BaPtGaAl2 (I4mm) was studied in r²SCAN, where its enthalpy of formation equals -0.74 eV/atom.
Within r²SCAN, Sr2Mg4Pt3 (P-62m) is found to have an average volume per atom of 22.5 Å³/atom.
Li2CuCo2O6 (C2/m) was studied in HSE06, where its maximum absolute local magnetic moment on Cu (atomic-sphere integration) equals 0.52 μB and its maximum absolute local magnetic moment on O (atomic-sphere integration) equals 0.14 μB.
VIr4Ga3 (I4/mmm) was studied in r2SCAN + SOC, where its orbital contribution to the V magnetic moment with spins oriented along the c axis equals 0.025 μB, its orbital contribution to the Ir magnetic moment with spins oriented along the c axis equals 0.002 μB, its orbital moment per V atom (M ∥ a) equals 0.000 μB and its orbital moment per Ir atom (M ∥ a) equals 0.006 μB.
Within r²SCAN, Ho3Cu4Sn4 (C2/m) is found to have a partial DOS of Ho 5d states at EF per eV and Ho atom of 0.35, a partial DOS of Cu 3d states at EF per eV and Cu atom of 0.065, a partial DOS of Sn 5s states at EF per eV and Sn atom of 0.011 and a partial DOS of Sn 5p states at EF per eV and Sn atom of 0.17.
Within r2SCAN+U, SrV3O8 (C2/m) is found to have a dE_g/dP of -13.7 meV/GPa, a calculated bandgap volume deformation potential αV of 0.70 eV, a calculated derivative of the smallest direct gap with respect to ln V of 0.64 eV, a d(log moment)/d(log volume) of 0.13 and an incompressibility K of 51.3 GPa.
Within r²SCAN, Ti3IrS6 (R-3) is found to have an enthalpy of formation of -1.34 eV/atom.
Within r2SCAN+rVV10, Pb2TeI2 (P-3m1) is found to have a mean energy of the filled tellurium 5p states measured from the valence band edge of -1.64 eV, a per-atom electron population of the occupied I(5p) states of 5.2 and a mean energy of the filled iodine 5p states measured from the valence band edge of -1.98 eV.
SrYB12 (P4/mmm) was studied in r²SCAN, where its unscreened plasma frequency equals 3.88 eV, its root mean square (RMS) electron velocity on the Fermi surface equals 8.88 ×10⁵ m/s, its ρ0λ product equals 29.6 ×10⁻¹⁶ Ω m², its minimum unscreened plasma frequency equals 3.26 eV, its maximum plasma frequency equals 4.16 eV and its resistivity–mean free path product along the best axis equals 25.8 ×10⁻¹⁶ Ω m².
Ba5Gd8Co4O21 (I4/m) was studied in r2SCAN+U, where its calculated minimum direct band gap equals 2.71 eV.
Ag2AuSnSe4 (I-42m) was studied in r2SCAN+rVV10, where its unscreened plasma frequency equals 2.59 eV, its root mean square (RMS) electron velocity on the Fermi surface equals 3.39 ×10⁵ m/s, its ρ0λ product equals 27.0 ×10⁻¹⁶ Ω m², its minimum unscreened plasma frequency equals 2.54 eV, its maximum plasma frequency equals 2.61 eV and its resistivity–mean free path product along the best axis equals 25.8 ×10⁻¹⁶ Ω m².
Mg4Pt2AgAu (R-3m) was studied in r²SCAN, where its Bader volume averaged over Mg sites equals 5.4 Å3, its Bader volume averaged over Pt sites equals 30.0 Å3, its Bader volume averaged over Ag sites equals 23.0 Å3 and its Bader volume averaged over Au sites equals 27.1 Å3.